DFT results

According to CCSD(T)//ωB97X-D3(BJ), the gas-phase dissociative ionization e⁻ + Hf(NH2) → Hf⁺ + NH2 + 2 e⁻ (remark: not checked against measurements; an atom's spin-orbit lowering may be too small) has a 0 K thermochemical threshold energy of 10.88 eV. At the r²SCAN-D4//ωB97X-D3(BJ) level, the gas-phase dissociative ionization e⁻ + Ni(EtCp)H → Ni(EtCp)⁺ + H + 2 e⁻ (remark: not checked against measurements; a ground state's spin is unsure) shows a 0 K thermochemical threshold energy of 9.53 eV. According to ωB97M-V//ωB97X-D3(BJ), the gas-phase dissociative electron attachment e⁻ + Mo(NtBu)(OH)2 → Mo(OH)2 + NtBu⁻ (remark: not checked against measurements; a ground state's spin is unsure) has a 0 K thermochemical threshold energy of 4.46 eV. At the ωB97M-V//ωB97X-D3(BJ) level, the gas-phase dissociative ionization e⁻ + Te(tBu) → Te + tBu⁺ + 2 e⁻ (remark: not checked against measurements) shows a 0 K thermochemical threshold energy of 8.60 eV. According to PBE0-D3(BJ)//ωB97X-D3(BJ), the reaction GaCl2(NC4H8)(g) + e⁻ → GaCl(NC4H8)⁺(g) + Cl(g) + 2e⁻ (ligand: pyrrolidino) (remark: not checked against measurements) has a 0 K thermochemical threshold energy of 11.33 eV. At the r²SCAN-D4//ωB97X-D3(BJ) level, the gas-phase dissociative ionization e⁻ + ZrCl2(NEt2) → ZrCl(NEt2) + Cl⁺ + 2 e⁻ (remark: not checked against measurements; a ground state's spin is unsure) shows a 0 K thermochemical threshold energy of 18.41 eV. According to CCSD(T)//ωB97X-D3(BJ), the gas-phase dissociative electron attachment e⁻ + ZrF(OH)3 → ZrF(OH)2⁻ + OH (remark: not checked against measurements) has a 0 K thermochemical threshold energy of 4.87 eV. According to PBE0-D3(BJ)//ωB97X-D3(BJ), the electron-attachment-induced fragmentation of vapor-phase SiH2F2 into SiHF2⁻ and neutral H (remark: not checked against measurements) has a 0 K thermochemical threshold energy of 2.25 eV. At the CCSD(T)//ωB97X-D3(BJ) level, the gas-phase dissociative ionization e⁻ + SnCl2(AsH3) → SnCl(AsH3)⁺ + Cl + 2 e⁻ (remark: not checked against measurements) shows a 0 K thermochemical threshold energy of 10.37 eV. At the r²SCAN-D4//ωB97X-D3(BJ) level, the gas-phase dissociative electron attachment e⁻ + InH(OtBu) → In(OtBu)⁻ + H (remark: not checked against measurements) shows a 0 K thermochemical threshold energy of 0.73 eV. At the CCSD(T)//ωB97X-D3(BJ) level, the AlCl2⁺ + NCO + 2e⁻ channel in electron ionization of gas-phase AlCl2(NCO) (remark: not checked against measurements) shows a 0 K thermochemical threshold energy of 13.04 eV. At the PBE0-D3(BJ)//ωB97X-D3(BJ) level, the gas-phase ion-pair formation e⁻ + SiH3(NEt2) → SiH2(NEt2)⁺ + H⁻ + e⁻ (remark: not checked against measurements) shows a 0 K thermochemical threshold energy of 9.19 eV. According to B2GP-PLYP-D3(BJ)//ωB97X-D3(BJ), the gas-phase ion-pair formation e⁻ + InCl3(OH2) → InCl3⁻ + H2O⁺ + e⁻ (remark: not checked against measurements) has a 0 K thermochemical threshold energy of 10.84 eV. At the ωB97M-V//ωB97X-D3(BJ) level, the gas-phase dissociative electron attachment e⁻ + RuEt(CO)2 → RuEt(CO)⁻ + CO (remark: not checked against measurements; unsure, as CCSD(T) disagrees; a ground state's spin is unsure) shows a 0 K thermochemical threshold energy of 1.04 eV. At the CCSD(T)//ωB97X-D3(BJ) level, the electron-attachment-induced fragmentation of vapor-phase HOI into OH⁻ and neutral I (remark: not checked against measurements) shows a 0 K thermochemical threshold energy of 0.23 eV. At the PBE0-D3(BJ)//ωB97X-D3(BJ) level, the gas-phase dissociative electron attachment e⁻ + BH(NEtMe) → B(NEtMe) + H⁻ (remark: not checked against measurements) shows a 0 K thermochemical threshold energy of 2.54 eV. According to r²SCAN-D4//ωB97X-D3(BJ), the gas-phase dissociative electron attachment e⁻ + BH(NHMe)2 → BH(NHMe)⁻ + NHMe (remark: not checked against measurements) has a 0 K thermochemical threshold energy of 5.09 eV. At the CCSD(T)//ωB97X-D3(BJ) level, the gas-phase dissociative ionization e⁻ + NMe3 → NMe2⁺ + CH3 + 2 e⁻ (parent molecule: trimethylamine) (remark: a ground state's spin is unsure; the ion is taken intact, though it has a lower isomer) shows a 0 K thermochemical threshold energy of 12.24 eV. According to B2GP-PLYP-D3(BJ)//ωB97X-D3(BJ), the gas-phase dissociative electron attachment e⁻ + GaHMeCl → GaHCl + CH3⁻ (remark: not checked against measurements) has a 0 K thermochemical threshold energy of 3.21 eV. At the CCSD(T)//ωB97X-D3(BJ) level, the electron-attachment-induced fragmentation of vapor-phase CFBrI2 into CFI2⁻ and neutral Br (remark: not checked against measurements) shows a 0 K thermochemical threshold energy of -0.08 eV. According to CCSD(T)//ωB97X-D3(BJ), the gas-phase ion-pair formation e⁻ + MnO(OH) → Mn(OH)⁺ + O⁻ + e⁻ (remark: not checked against measurements) has a 0 K thermochemical threshold energy of 10.23 eV. At the r²SCAN-D4//ωB97X-D3(BJ) level, the gas-phase ion-pair formation e⁻ + SiH(NMe2) → Si(NMe2)⁺ + H⁻ + e⁻ (remark: not checked against measurements) shows a 0 K thermochemical threshold energy of 8.97 eV. According to r²SCAN-D4//ωB97X-D3(BJ), the gas-phase dissociative electron attachment e⁻ + Rh(iPr-amd)(CO)2 → Rh(iPr-amd)(CO)⁻ + CO (iPr-amd: N,N'-diisopropylacetamidinato) (remark: not checked against measurements) has a 0 K thermochemical threshold energy of 1.19 eV. At the r²SCAN-D4//ωB97X-D3(BJ) level, the gas-phase dissociative electron attachment e⁻ + ZrO → Zr⁻ + O (remark: not checked against measurements; a ground state's spin is unsure; an atom's spin-orbit lowering may be too small) shows a 0 K thermochemical threshold energy of 7.28 eV. According to ωB97M-V//ωB97X-D3(BJ), the gas-phase dissociative ionization e⁻ + CH2=CHCN → CHCHCN⁺ (rearranged) + H + 2 e⁻ (parent molecule: acrylonitrile) has a 0 K thermochemical threshold energy of 13.68 eV. According to B2GP-PLYP-D3(BJ)//ωB97X-D3(BJ), the gas-phase dissociative electron attachment e⁻ + AlCl(NiPr2) → AlCl⁻ + NiPr2 (remark: not checked against measurements) has a 0 K thermochemical threshold energy of 1.81 eV. At the CCSD(T)//ωB97X-D3(BJ) level, the gas-phase dissociative ionization e⁻ + TiCl(NMe2) → Ti(NMe2)⁺ + Cl + 2 e⁻ (remark: not checked against measurements) shows a 0 K thermochemical threshold energy of 11.15 eV. According to PBE0-D3(BJ)//ωB97X-D3(BJ), the gas-phase dissociative ionization e⁻ + InH2(OSiMe3) → InH(OSiMe3)⁺ + H + 2 e⁻ (remark: not checked against measurements) has a 0 K thermochemical threshold energy of 9.53 eV. At the B2GP-PLYP-D3(BJ)//ωB97X-D3(BJ) level, the gas-phase dissociative electron attachment e⁻ + triaz → (CH3)2CHNN⁻ (as loosely held pieces) + NiPr (parent molecule: the neutral radical of the 1,3-diisopropyltriazenido ligand) (remark: not checked against measurements) shows a 0 K thermochemical threshold energy of 0.83 eV. According to CCSD(T)//ωB97X-D3(BJ), the gas-phase dissociative ionization e⁻ + CoMe → Co + CH3⁺ + 2 e⁻ (remark: not checked against measurements; spin-contaminated) has a 0 K thermochemical threshold energy of 12.36 eV. According to B2GP-PLYP-D3(BJ)//ωB97X-D3(BJ), the gas-phase ion-pair formation e⁻ + WCl5(OiPr) → WCl5⁻ + OiPr⁺ (rearranged) + e⁻ (remark: not checked against measurements) has a 0 K thermochemical threshold energy of 5.61 eV. At the CCSD(T)//ωB97X-D3(BJ) level, the dissociative attachment process e + CrO2Cl → O⁻ + CrOCl in the gas phase (remark: not checked against measurements; some of this molecule's thresholds have a large triples correction; spin-contaminated) shows a 0 K thermochemical threshold energy of 3.38 eV.